Calculated properties

Au2SiS3 (space group P21/c) by r2SCAN+rVV10, quasi-harmonic to first order (remark: relaxed again to an a axis 10% shorter than its try's) => mean Grüneisen parameter at 300 K by r2SCAN 0.67
Zn3Ta2O8 (zinc tantalum oxide) (space group C2/c) by r2SCAN, quasi-harmonic to first order => mean Grüneisen parameter at 300 K by r2SCAN 0.36, thermal pressure coefficient at 300 K by r2SCAN 0.94 MPa/K
Fe-Pd compound Fe3Pd8 (space group C2/m) by r2SCAN, quasi-harmonic to first order => mean Grüneisen parameter at 300 K by r2SCAN 2.42, thermal pressure coefficient at 300 K by r2SCAN 6.76 MPa/K